crystal; case; method; remark; BDE at 0 K [eV]
gas-phase dissociation BMe2(NHtBu) → BMe(NHtBu) + CH3; -; PBE0-D3(BJ)//ωB97X-D3(BJ); not checked against measurements; 4.15
gas-phase dissociation AlMe2(AsH3) → AlMe(AsH3) + CH3; -; CCSD(T)//ωB97X-D3(BJ); not checked against measurements; 2.04
the gas-phase dissociation MoCpMe(CO) → MoMe(CO) + Cp; -; PBE0-D3(BJ)//ωB97X-D3(BJ); "not checked against measurements; a ground state's spin is unsure"; 3.83
dissociation of PbCl₃ into PbCl₂ and Cl in the gas phase; -; ωB97M-V//ωB97X-D3(BJ); not checked against measurements; 1.07
dissociation of TiCl₃(OCH₂CF₃) into TiCl₂(OCH₂CF₃) and Cl in the gas phase; -; r2SCAN-D4//ωB97X-D3(BJ); not checked against measurements; 4.25
gas-phase dissociation MoCp2Br2 → MoCp2Br + Br; -; ωB97M-V//ωB97X-D3(BJ); not checked against measurements; 2.27
gas-phase dissociation SnCl4(NCMe) → SnCl3(NCMe) + Cl; NCMe: acetonitrile; ωB97M-V//ωB97X-D3(BJ); not checked against measurements; 3.46
dissociation of IrH(PF₃)₃ into Ir(PF₃)₃ and H in the gas phase; -; ωB97M-V//ωB97X-D3(BJ); not checked against measurements; 3.53
dissociation of YOF into YF and O in the gas phase; -; r2SCAN-D4//ωB97X-D3(BJ); not checked against measurements; 6.71
the gas-phase dissociation Si(OSiH3) → Si + SiH3O; -; CCSD(T)//ωB97X-D3(BJ); not checked against measurements; 5.23
dissociation of CoOI into CoO and I in the gas phase; -; r2SCAN-D4//ωB97X-D3(BJ); not checked against measurements; 3.02
gas-phase dissociation Nb(NtBu)F → Nb(NtBu) + F; -; r2SCAN-D4//ωB97X-D3(BJ); not checked against measurements; 6.00